{"formula": "TiO2", "sg": "P3221", "case": "-0.75% biaxial strain in the (0001) plane", "xc": "GFN1-xTB (tight binding)", "hole mass (harmonic mean over directions) [m_e]": 2.648, "energy relative to the unstrained cell [meV/atom]": 0.357, "mean in-plane stress, positive in tension [GPa]": -0.465, "experiment": "unstrained TiO2 (anatase, I41/amd): hole mass 0.8 m_e (298 K)"}
{"formula": "orthorhombic Na2 O3 Pt1", "sg": "Fddd, #70", "xc": "PBE", "hole mass (harmonic mean over directions) [m_e]": 1.939}
{"formula": "vacancy-ordered double perovskite cesium tin(IV) iodide", "case": "-2.25% uniaxial strain along [111]", "xc": "TPSS", "remark": "doubtful", "hole mass (harmonic mean over directions) [m_e]": 0.985}
{"formula": "monoclinic ordered Si0.5Ge2.5N4", "sg": "Pm, #6", "case": "+1% biaxial strain in the (001) plane", "xc": "LDA", "remark": "doubtful", "hole mass (harmonic mean over directions) [m_e]": 1.719, "energy relative to the unstrained cell [meV/atom]": 2.461}
{"formula": "ferroelectric lithium niobate", "case": "-3% uniaxial strain along [1-100], other dimensions held", "xc": "PBEsol", "hole mass (harmonic mean over directions) [m_e]": 1.920, "energy relative to the unstrained cell [meV/atom]": 6.293, "uniaxial stress, positive in tension [GPa]": -6.571}
{"formula": "RuFe3C4", "sg": "R3", "xc": "PBE", "remark": "doubtful: the gap is so narrow that the bands may be inverted", "hole mass (harmonic mean over directions) [m_e]": 1.526}
{"formula": "tetragonal Ba1 Hf4 O12 Pb1 Sr2", "sg": "I4/mmm, #139", "case": "+0.5% biaxial strain in the (001) plane", "xc": "PBEsol", "remark": "doubtful", "hole mass (harmonic mean over directions) [m_e]": 1.280}
{"formula": "Sc2SSeTe", "sg": "R3m", "xc": "LDA", "hole mass (harmonic mean over directions) [m_e]": 0.235}
{"formula": "Li5PS4Cl2", "sg": "Amm2", "case": "+1.5% uniaxial strain along [010], other dimensions held", "xc": "TPSS", "remark": "doubtful", "hole mass (harmonic mean over directions) [m_e]": 1.506}
{"formula": "monoclinic ordered AlAs0.25Sb0.75", "sg": "Cm, #8", "case": "+1.5% biaxial strain in the (010) plane, other dimensions held", "xc": "PBE", "hole mass (harmonic mean over directions) [m_e]": 0.154, "energy relative to the unstrained cell [meV/atom]": 5.137, "mean in-plane stress, positive in tension [GPa]": 1.832}
{"formula": "Zr2Sn2S7Se", "sg": "P3m1", "case": "at 2 GPa", "xc": "r2SCAN+D3(BJ)", "hole mass (harmonic mean over directions) [m_e]": 0.334}
{"formula": "trigonal Al1 Cu2 Ga1 O4", "sg": "P-3m1, #164", "xc": "revTPSS", "remark": "doubtful", "hole mass (harmonic mean over directions) [m_e]": 4.013}
{"formula": "monoclinic ordered ZnSe0.5Te0.5", "sg": "Pm, #6", "case": "-0.75% biaxial strain in the (001) plane", "xc": "r2SCAN", "hole mass (harmonic mean over directions) [m_e]": 0.256, "energy relative to the unstrained cell [meV/atom]": 1.260, "mean in-plane stress, positive in tension [GPa]": -0.903}
{"formula": "tetragonal Ca2 O6 Sn1 Ti1", "sg": "P4/mmm, #123", "xc": "LDA", "remark": "doubtful", "hole mass (harmonic mean over directions) [m_e]": 1.129}
{"formula": "hexagonal ordered W0.25Mo0.75Te2", "sg": "P-6m2, #187", "case": "+3% uniaxial strain along [1-100], other dimensions held", "xc": "r2SCAN+rVV10", "hole mass (harmonic mean over directions) [m_e]": 1.304}
{"formula": "rhombohedral Bi1 S6 Sb3", "sg": "R3m, #160", "xc": "r2SCAN+D3(BJ)", "hole mass (harmonic mean over directions) [m_e]": 0.300}